Si(100)-(2×1), with one OH and one H on each dimer, and every OH on the same side of the row, reaction O-H* + MoO2Cl2 → O-MoO2Cl* + HCl (first ligand exchange), 1.18 nm² cell / transition-state theory on HSE06-D3(BJ)//r2SCAN+rVV10 (remark: r2SCAN+rVV10 missed its lab check on barriers) / log10 of the rate of crossing the barrier in s⁻¹ (from the gas at 1 Torr, per free site, 200 °C): 3.7 / log10 of the rate of crossing the barrier in s⁻¹ (from the gas at 1 Torr, per free site, 300 °C): 3.1 / log10 of the rate of crossing the barrier in s⁻¹ (from the gas at 1 Torr, per free site, 400 °C): 2.7 / log10 of the rate constant of crossing the barrier in s⁻¹ (from the adsorbed state, 100 °C): 4.4 / log10 of the rate constant of crossing the barrier in s⁻¹ (from the adsorbed state, 200 °C): 6.2 / log10 of the rate constant of crossing the barrier in s⁻¹ (from the adsorbed state, 300 °C): 7.4
α-cristobalite SiO2(101) with 4.9 F per nm², etch step (*O)3SiF + CH3F(g) → (*O)2SiF2 + *OCH3 (CH3F breaking the Si-O back bond), 1.63 nm² cell / transition-state theory on HSE06-D3(BJ)//r2SCAN+rVV10 with a ωB97M-V cluster correction (remark: r2SCAN+rVV10 missed its lab check on barriers) / log10 of the rate of crossing the barrier in s⁻¹ (from the gas at 1 Torr, per free site, 25 °C): -41.4 / log10 of the rate of crossing the barrier in s⁻¹ (from the gas at 1 Torr, per free site, 250 °C): -22.5 / log10 of the rate of crossing the barrier in s⁻¹ (from the gas at 1 Torr, per free site, 600 °C): -12.1 / log10 of the rate constant of crossing the barrier in s⁻¹ (from the adsorbed state, 25 °C): -35.4 / log10 of the rate constant of crossing the barrier in s⁻¹ (from the adsorbed state, 250 °C): -15.2
2×1 reconstruction of the clean Si(001) surface, reaction AsH3(g) → AsH2* + H* (dissociative adsorption; AsH2 goes to the Si atom and H to the Ge atom) at neighbouring atoms of two dimers in one row (bare Si and bare Ge), in-plane supercell area 2.36 nm² / transition-state theory on rev-vdW-DF2//r2SCAN+rVV10 (remark: r2SCAN+rVV10 missed its lab check on barriers; a state with two lone dangling bonds may have a lower, spin-polarized form) / log10 of the rate of crossing the barrier in s⁻¹ (from the gas at 1 Torr, per free site, 600 °C): 4.4 / log10 of the rate of crossing the barrier in s⁻¹ (from the gas at 1 Torr, per free site, 800 °C): 4.1 / log10 of the rate of crossing the barrier in s⁻¹ (from the gas at 1 Torr, per free site, 1000 °C): 3.9 / log10 of the rate constant of crossing the barrier in s⁻¹ (from the adsorbed state, 400 °C): 10.0 / log10 of the rate constant of crossing the barrier in s⁻¹ (from the adsorbed state, 600 °C): 10.6 / log10 of the rate constant of crossing the barrier in s⁻¹ (from the adsorbed state, 800 °C): 10.9
fluorinated wurtzite ZnO(10-10) with 11.9 F/nm², ligand transfer F* + SiBr4 → Br* + SiFBr3, which hands Br to a top Zn atom (originally bonded to 4 F and 1 O), 1.34 nm² slab cell / transition-state theory on rev-vdW-DF2//r2SCAN+rVV10 (remark: r2SCAN+rVV10 missed its lab check on barriers; the surface is metastable, as it has a lower form) / log10 of the rate of crossing the barrier in s⁻¹ (from the gas at 1 Torr, per free site, 150 °C): -0.8 / log10 of the rate of crossing the barrier in s⁻¹ (from the gas at 1 Torr, per free site, 250 °C): -0.6 / log10 of the rate of crossing the barrier in s⁻¹ (from the gas at 1 Torr, per free site, 350 °C): -0.4 / log10 of the rate constant of crossing the barrier in s⁻¹ (from the adsorbed state, 150 °C): 6.8 / log10 of the rate constant of crossing the barrier in s⁻¹ (from the adsorbed state, 250 °C): 7.9 / log10 of the rate constant of crossing the barrier in s⁻¹ (from the adsorbed state, 350 °C): 8.5